| Crystal | Space group | Case | Method | d_max from P to its first coordination shell [Å] | Mean ε_trans [%] |
|---|---|---|---|---|---|
| B2NP | Amm2 | -3% uniaxial strain along [100] | PBE+D3(BJ) | 2.019 | 0.478 |